{"formula": "Hf₃Rh₂NiGa₃", "sg": "No. 189", "xc": "r²SCAN+rVV10", "mean density of states in a window of roughly ±0.2 eV centred on EF [states/eV per atom]": 0.474}
{"formula": "La2PdAs", "sg": "Cmcm", "case": "(001) surface, 6.5 Å film", "xc": "r²SCAN", "mean density of states in a window of roughly ±0.2 eV centred on EF [states/eV per atom]": 0.763}
{"formula": "(100) CaCo₂Si₂N surface", "sg": "No. 139", "case": "film 7.4 angstroms in thickness", "xc": "DFT-LDA", "mean density of states in a window of roughly ±0.2 eV centred on EF [states/eV per atom]": 0.733}
{"formula": "(100) Fe₅Pd₇ surface", "sg": "No. 12", "case": "film 19.8 angstroms in thickness", "xc": "GGA-PBEsol", "mean density of states in a window of roughly ±0.2 eV centred on EF [states/eV per atom]": 0.816, "spin polarization near EF [%]": -58.27, "maximum local spin moment [Bohr magnetons]": 3.182}
{"formula": "(110) Mn₂Fe₂PdNi₃ surface", "sg": "No. 123", "case": "film 7.5 angstroms in thickness", "xc": "r²SCAN", "mean density of states in a window of roughly ±0.2 eV centred on EF [states/eV per atom]": 0.519, "spin polarization near EF [%]": -49.36, "maximum local spin moment [Bohr magnetons]": 4.101}
{"formula": "Sr₆Rh₂Ag", "sg": "No. 162", "xc": "GGA-PBEsol", "mean density of states in a window of roughly ±0.2 eV centred on EF [states/eV per atom]": 0.585}
{"formula": "(101̄0) Nb₆FeAs₂ surface", "sg": "No. 189", "case": "film 6.1 angstroms in thickness", "xc": "r²SCAN+rVV10", "mean density of states in a window of roughly ±0.2 eV centred on EF [states/eV per atom]": 0.838}
{"formula": "(010) Pd₃AgTe surface", "sg": "No. 11", "case": "film 4.7 angstroms in thickness", "xc": "HISS", "mean density of states in a window of roughly ±0.2 eV centred on EF [states/eV per atom]": 0.368}
{"formula": "NbCoTe₂", "sg": "No. 64", "case": "two-dimensional crystal, 2-layer", "xc": "HISS", "mean density of states in a window of roughly ±0.2 eV centred on EF [states/eV per atom]": 0.296}
{"formula": "CrRuIrGa", "sg": "No. 216", "xc": "GGA-PBEsol", "remark": "not the ground state", "mean density of states in a window of roughly ±0.2 eV centred on EF [states/eV per atom]": 0.433, "average Fermi velocity [10⁵ m/s]": 1.400, "spin polarization near EF [%]": 90.01, "Voigt–Reuss–Hill shear modulus [GPa]": 122.0, "aggregate Young's modulus Y (VRH) [GPa]": 316.6, "second-order elastic constant C11 [GPa]": 372.6}
{"formula": "(110) TiMn₂Al surface", "sg": "No. 225", "case": "film 4.2 angstroms in thickness", "xc": "GGA-PBEsol", "remark": "doubtful", "mean density of states in a window of roughly ±0.2 eV centred on EF [states/eV per atom]": 0.902, "spin polarization near EF [%]": -33.42, "maximum local spin moment [Bohr magnetons]": 2.172}
{"formula": "(100) Mg₂LaZn₄ surface", "sg": "No. 139", "case": "film 6.9 angstroms in thickness", "xc": "BEEF-vdW", "remark": "doubtful", "mean density of states in a window of roughly ±0.2 eV centred on EF [states/eV per atom]": 0.810}
{"formula": "NbSiSe", "sg": "No. 129", "case": "two-dimensional crystal, 3-layer", "xc": "HISS+SOC", "mean density of states in a window of roughly ±0.2 eV centred on EF [states/eV per atom]": 0.287}
{"formula": "HfAuCuIn", "case": "(110) slab, approx. thickness 9 Å, Zn instead of the outermost Cu", "xc": "HSE", "mean density of states in a window of roughly ±0.2 eV centred on EF [states/eV per atom]": 0.217}
{"formula": "NiPtBi₂", "sg": "No. 164", "xc": "r²SCAN-L", "mean density of states in a window of roughly ±0.2 eV centred on EF [states/eV per atom]": 0.557, "average Fermi velocity [10⁵ m/s]": 7.277}
{"formula": "Zr2NbRh", "sg": "P4/mmm", "xc": "GGA-PBEsol", "mean density of states in a window of roughly ±0.2 eV centred on EF [states/eV per atom]": 1.007, "average Fermi velocity [10⁵ m/s]": 3.583}
{"formula": "MgGa3", "sg": "Pm-3m", "xc": "GGA-PBEsol", "mean density of states in a window of roughly ±0.2 eV centred on EF [states/eV per atom]": 0.352, "average Fermi velocity [10⁵ m/s]": 12.52}
{"formula": "V₂MoCr", "sg": "No. 225", "xc": "r²SCAN", "mean density of states in a window of roughly ±0.2 eV centred on EF [states/eV per atom]": 0.845, "average Fermi velocity [10⁵ m/s]": 5.135}
{"formula": "Ca₃Pt₄Ga₂", "sg": "No. 12", "xc": "TM", "remark": "doubtful", "mean density of states in a window of roughly ±0.2 eV centred on EF [states/eV per atom]": 0.475}
{"formula": "IrRhPd", "sg": "P-3m1", "xc": "HSE03", "mean density of states in a window of roughly ±0.2 eV centred on EF [states/eV per atom]": 1.032}
{"formula": "(100) BaPt₂GeBi surface", "sg": "No. 11", "case": "film 9.5 angstroms in thickness", "xc": "r²SCAN+SOC", "mean density of states in a window of roughly ±0.2 eV centred on EF [states/eV per atom]": 0.515}
{"formula": "(010) Pt₆Cu₅Al surface", "sg": "No. 65", "case": "film 5.9 angstroms in thickness", "xc": "GGA-PBEsol", "mean density of states in a window of roughly ±0.2 eV centred on EF [states/eV per atom]": 0.712}
{"formula": "MgPd₆Ga₈", "case": "(101̄1) slab, slab thickness of about 12 Å, indexed in the ordered cell, Ga atoms nearest the surface replaced with Sn", "xc": "HSEsol", "mean density of states in a window of roughly ±0.2 eV centred on EF [states/eV per atom]": 0.287}
{"formula": "IrNi₅Zn₄", "sg": "No. 123", "xc": "GGA-PBEsol", "mean density of states in a window of roughly ±0.2 eV centred on EF [states/eV per atom]": 0.610}
{"formula": "MoCr", "case": "(110) slab, approx. thickness 10 Å, Fe instead of the outermost Cr", "xc": "WC", "mean density of states in a window of roughly ±0.2 eV centred on EF [states/eV per atom]": 0.968, "spin polarization near EF [%]": 1.60}
{"formula": "HfTa4Nb5", "sg": "P4/mmm", "case": "(101) surface, 9.7 Å film", "xc": "rev-vdW-DF2", "mean density of states in a window of roughly ±0.2 eV centred on EF [states/eV per atom]": 1.209}
{"formula": "(110) Au₂Cu₈Ge surface", "sg": "No. 12", "case": "film 9.6 angstroms in thickness", "xc": "GGA-PBEsol", "mean density of states in a window of roughly ±0.2 eV centred on EF [states/eV per atom]": 0.389}
{"formula": "(110) LaIr₂Al₃ surface", "sg": "No. 63", "case": "film 12.3 angstroms in thickness", "xc": "HSE", "mean density of states in a window of roughly ±0.2 eV centred on EF [states/eV per atom]": 0.424}
{"formula": "(101̄0) Sc₄RhPd₂Ag surface", "sg": "No. 166", "case": "film 5.3 angstroms in thickness", "xc": "HSE", "mean density of states in a window of roughly ±0.2 eV centred on EF [states/eV per atom]": 0.561}
{"formula": "Ta₃Mo₂Fe", "sg": "No. 123", "xc": "TM", "mean density of states in a window of roughly ±0.2 eV centred on EF [states/eV per atom]": 0.668, "spin polarization near EF [%]": 17.30, "maximum local spin moment [Bohr magnetons]": 1.102}
{"formula": "(001) Hf₂Ni₃Cu₄ surface", "sg": "No. 12", "case": "film 18.1 angstroms in thickness", "xc": "HSE", "mean density of states in a window of roughly ±0.2 eV centred on EF [states/eV per atom]": 0.332}
{"formula": "ZrAg2", "sg": "I4/mmm", "case": "(100) surface, 7.0 Å film", "xc": "GGA-PBEsol", "mean density of states in a window of roughly ±0.2 eV centred on EF [states/eV per atom]": 1.060}